Simulation summary

Cd3PCl3 (P-3m1) / HSE06 / N_v*K* for holes (HSE06) 0.8 / HSE06 hole effective mass along the lightest direction 17.05 m_e / smallest HSE06-calculated vertical energy distance from the hole band to the next band near the VB edge 0.02 eV / assured hole Fermi surface complexity factor (HSE06) 0.8 / assured hole density-of-states effective mass (HSE06) 15.69 m_e
cubic BAs / HSE06 / N_v*K* for holes (HSE06) 2.1 / HSE06 hole effective mass along the lightest direction 0.33 m_e / m_h* in the heaviest direction (HSE06) 0.33 m_e / smallest HSE06-calculated vertical energy distance from the hole band to the next band near the VB edge 0.00 eV / assured hole Fermi surface complexity factor (HSE06) 2.1 / assured hole density-of-states effective mass (HSE06) 0.55 m_e
ordered CdSiAs0.5P1.5 (C2) / HSE06 / N_v*K* for holes (HSE06) 1.1 / HSE06 hole effective mass along the lightest direction 0.22 m_e / m_h* in the heaviest direction (HSE06) 0.77 m_e / smallest HSE06-calculated vertical energy distance from the hole band to the next band near the VB edge 0.21 eV / assured hole Fermi surface complexity factor (HSE06) 1.0 / assured hole density-of-states effective mass (HSE06) 0.40 m_e
Ag2MgSnTe4 (I-42m) / HSE06 / N_v*K* for holes (HSE06) 0.7 / HSE06 hole effective mass along the lightest direction 0.48 m_e / m_h* in the heaviest direction (HSE06) 0.61 m_e / smallest HSE06-calculated vertical energy distance from the hole band to the next band near the VB edge 0.08 eV / assured hole Fermi surface complexity factor (HSE06) 0.7 / assured hole density-of-states effective mass (HSE06) 0.41 m_e
ordered InSb0.75P0.25 (Pmm2) / HSE06 / N_v*K* for holes (HSE06) 0.9 / HSE06 hole effective mass along the lightest direction 0.08 m_e / m_h* in the heaviest direction (HSE06) 0.82 m_e / smallest HSE06-calculated vertical energy distance from the hole band to the next band near the VB edge 0.13 eV / assured hole Fermi surface complexity factor (HSE06) 0.9 / assured hole density-of-states effective mass (HSE06) 0.18 m_e
ordered In0.125Ga0.875Sb (F-43m) / HSE06 / N_v*K* for holes (HSE06) 1.8 / HSE06 hole effective mass along the lightest direction 0.30 m_e / m_h* in the heaviest direction (HSE06) 0.30 m_e / smallest HSE06-calculated vertical energy distance from the hole band to the next band near the VB edge 0.00 eV / assured hole Fermi surface complexity factor (HSE06) 1.8 / assured hole density-of-states effective mass (HSE06) 0.44 m_e
BSb (F-43m) / HSE06 / N_v*K* for holes (HSE06) 2.1 / HSE06 hole effective mass along the lightest direction 0.30 m_e / m_h* in the heaviest direction (HSE06) 0.30 m_e / smallest HSE06-calculated vertical energy distance from the hole band to the next band near the VB edge 0.00 eV / assured hole Fermi surface complexity factor (HSE06) 2.1 / assured hole density-of-states effective mass (HSE06) 0.51 m_e
4H-Ge / HSE06 / N_v*K* for holes (HSE06) 0.8 / HSE06 hole effective mass along the lightest direction 0.25 m_e / m_h* in the heaviest direction (HSE06) 0.55 m_e / smallest HSE06-calculated vertical energy distance from the hole band to the next band near the VB edge 0.07 eV / assured hole Fermi surface complexity factor (HSE06) 0.8 / assured hole density-of-states effective mass (HSE06) 0.25 m_e
Cu2HgSnTeSe3 (Cm) / HSE06 / N_v*K* for holes (HSE06) 0.9 / HSE06 hole effective mass along the lightest direction 0.33 m_e / m_h* in the heaviest direction (HSE06) 1.19 m_e / smallest HSE06-calculated vertical energy distance from the hole band to the next band near the VB edge 0.04 eV / assured hole Fermi surface complexity factor (HSE06) 0.9 / assured hole density-of-states effective mass (HSE06) 0.48 m_e
TlPrTe2 (R-3m) / HSE06 (remark: without spin-orbit coupling) / N_v*K* for holes (HSE06) 0.9 / HSE06 hole effective mass along the lightest direction 0.18 m_e / m_h* in the heaviest direction (HSE06) 0.23 m_e / smallest HSE06-calculated vertical energy distance from the hole band to the next band near the VB edge 1.00 eV / assured hole Fermi surface complexity factor (HSE06) 0.9 / assured hole density-of-states effective mass (HSE06) 0.20 m_e
TlGaTe2 (I4/mcm) / HSE06 / N_v*K* for holes (HSE06) 2.8 / HSE06 hole effective mass along the lightest direction 0.32 m_e / m_h* in the heaviest direction (HSE06) 3.78 m_e / smallest HSE06-calculated vertical energy distance from the hole band to the next band near the VB edge 0.55 eV / assured hole Fermi surface complexity factor (HSE06) 2.8 / assured hole density-of-states effective mass (HSE06) 0.92 m_e
Ba2CdTe3 (Pnma) / HSE06 / N_v*K* for holes (HSE06) 0.9 / HSE06 hole effective mass along the lightest direction 0.46 m_e / m_h* in the heaviest direction (HSE06) 1.37 m_e / smallest HSE06-calculated vertical energy distance from the hole band to the next band near the VB edge 0.09 eV / assured hole Fermi surface complexity factor (HSE06) 0.9 / assured hole density-of-states effective mass (HSE06) 0.61 m_e
CuIn2AsS2 (I-4m2) / HSE06 / N_v*K* for holes (HSE06) 1.7 / HSE06 hole effective mass along the lightest direction 0.81 m_e / m_h* in the heaviest direction (HSE06) 0.92 m_e / smallest HSE06-calculated vertical energy distance from the hole band to the next band near the VB edge 0.04 eV / assured hole Fermi surface complexity factor (HSE06) 1.7 / assured hole density-of-states effective mass (HSE06) 1.23 m_e
CdZn2Te3 (Cc) / HSE06 / N_v*K* for holes (HSE06) 1.7 / HSE06 hole effective mass along the lightest direction 0.47 m_e / m_h* in the heaviest direction (HSE06) 0.51 m_e / smallest HSE06-calculated vertical energy distance from the hole band to the next band near the VB edge 0.01 eV / assured hole Fermi surface complexity factor (HSE06) 1.7 / assured hole density-of-states effective mass (HSE06) 0.69 m_e
Ag2MgSiS4 (I-42m) / HSE06 / N_v*K* for holes (HSE06) 3.3 / HSE06 hole effective mass along the lightest direction 0.91 m_e / m_h* in the heaviest direction (HSE06) 22.92 m_e / smallest HSE06-calculated vertical energy distance from the hole band to the next band near the VB edge 0.03 eV / assured hole Fermi surface complexity factor (HSE06) 2.1 / assured hole density-of-states effective mass (HSE06) 2.52 m_e
CdGaPS (R3m) / HSE06 / N_v*K* for holes (HSE06) 1.2 / HSE06 hole effective mass along the lightest direction 0.42 m_e / m_h* in the heaviest direction (HSE06) 1.61 m_e / smallest HSE06-calculated vertical energy distance from the hole band to the next band near the VB edge 0.06 eV / assured hole Fermi surface complexity factor (HSE06) 1.2 / assured hole density-of-states effective mass (HSE06) 0.65 m_e
HgZn3S4 (P-43m) / HSE06 / N_v*K* for holes (HSE06) 2.3 / HSE06 hole effective mass along the lightest direction 1.00 m_e / m_h* in the heaviest direction (HSE06) 1.00 m_e / smallest HSE06-calculated vertical energy distance from the hole band to the next band near the VB edge 0.00 eV / assured hole Fermi surface complexity factor (HSE06) 2.3 / assured hole density-of-states effective mass (HSE06) 1.72 m_e
Ag2HgSnSe2S2 (C2) / HSE06 / N_v*K* for holes (HSE06) 0.9 / HSE06 hole effective mass along the lightest direction 0.81 m_e / m_h* in the heaviest direction (HSE06) 0.89 m_e / smallest HSE06-calculated vertical energy distance from the hole band to the next band near the VB edge 0.05 eV / assured hole Fermi surface complexity factor (HSE06) 0.9 / assured hole density-of-states effective mass (HSE06) 0.81 m_e
defect chalcopyrite HgAl2Te4 / HSE06 / N_v*K* for holes (HSE06) 0.7 / HSE06 hole effective mass along the lightest direction 0.42 m_e / m_h* in the heaviest direction (HSE06) 0.67 m_e / smallest HSE06-calculated vertical energy distance from the hole band to the next band near the VB edge 0.11 eV / assured hole Fermi surface complexity factor (HSE06) 0.7 / assured hole density-of-states effective mass (HSE06) 0.39 m_e
ZnGeSbAs (Cc) / HSE06 / N_v*K* for holes (HSE06) 1.1 / HSE06 hole effective mass along the lightest direction 0.13 m_e / m_h* in the heaviest direction (HSE06) 0.48 m_e / smallest HSE06-calculated vertical energy distance from the hole band to the next band near the VB edge 0.06 eV / assured hole Fermi surface complexity factor (HSE06) 1.1 / assured hole density-of-states effective mass (HSE06) 0.24 m_e
ordered In0.75Al0.25Sb (P-43m) / HSE06 / N_v*K* for holes (HSE06) 1.9 / HSE06 hole effective mass along the lightest direction 0.36 m_e / m_h* in the heaviest direction (HSE06) 0.36 m_e / smallest HSE06-calculated vertical energy distance from the hole band to the next band near the VB edge 0.00 eV / assured hole Fermi surface complexity factor (HSE06) 1.9 / assured hole density-of-states effective mass (HSE06) 0.55 m_e
ordered Ga0.25Al0.75As (P-43m) / HSE06 / N_v*K* for holes (HSE06) 2.1 / HSE06 hole effective mass along the lightest direction 0.52 m_e / m_h* in the heaviest direction (HSE06) 0.52 m_e / smallest HSE06-calculated vertical energy distance from the hole band to the next band near the VB edge 0.00 eV / assured hole Fermi surface complexity factor (HSE06) 2.1 / assured hole density-of-states effective mass (HSE06) 0.85 m_e
ordered MgSn0.5Ge0.5P2 (I-4) / HSE06 / N_v*K* for holes (HSE06) 1.1 / HSE06 hole effective mass along the lightest direction 0.50 m_e / m_h* in the heaviest direction (HSE06) 0.68 m_e / smallest HSE06-calculated vertical energy distance from the hole band to the next band near the VB edge 0.07 eV / assured hole Fermi surface complexity factor (HSE06) 1.1 / assured hole density-of-states effective mass (HSE06) 0.63 m_e
CaCd2P2 (P-3m1) / HSE06 / N_v*K* for holes (HSE06) 1.4 / HSE06 hole effective mass along the lightest direction 0.52 m_e / m_h* in the heaviest direction (HSE06) 0.60 m_e / smallest HSE06-calculated vertical energy distance from the hole band to the next band near the VB edge 0.02 eV / assured hole Fermi surface complexity factor (HSE06) 1.4 / assured hole density-of-states effective mass (HSE06) 0.70 m_e